Simulation summary

Q: What does r2SCAN+rVV10 give for 2-atom iron cluster on the (111) surface of silicon, each top Si atom capped by one H (minimum-energy geometry found, adsorbate–surface reaction allowed) (remark: this method missed its lab check; it reacts with the surface, and a lower structure may well be missing)?
A: The binding energy per atom relative to isolated adatoms (positive = bound) is 0.10 eV, the energy per atom relative to the bulk metal is 2.19 eV and the binding energy per atom relative to free atoms (positive = bound) is 2.69 eV.

Task: estimate the PBEsol result for Ir_5 cluster on the clean TiN(100) surface (lowest-energy isomer identified, without surface reaction) (remark: the same calculation in r2SCAN+rVV10 missed its lab check; a larger cell may hold a lower, longer shape).
Answer: binding energy per atom relative to isolated adatoms (positive = bound) 1.27 eV, dissociation energy for loss of one atom as an isolated adatom 1.71 eV, energy per atom relative to the bulk metal 1.80 eV, binding energy per atom relative to free atoms (positive = bound) 6.57 eV and fragmentation energy into adsorbed clusters of 3 and 2 atoms 2.54 eV